WNb (space group #221) by LDA -> density of states within about 0.2 eV of the Fermi energy 0.541 states/eV per atom
Mg3ZnO4 (space group #221), -3% biaxial (001) strain at constant perpendicular cell length by PBEsol -> calculated energy band gap 2.46 eV
antiperovskite Ni3CdN by PET-OMat-S (machine-learned potential) -> longitudinal wave speed cL in a polycrystal 5.538 km s⁻¹, vt (polycrystal) 2.717 km s⁻¹, ΘD (elastic) 403.3 K
zinc-blende ZnS (space group #216) by WC -> hole conductivity effective mass (directional harmonic mean) 0.353 m0; vs experiment: hole mass = 0.59 m_e (zincblende, 300 K)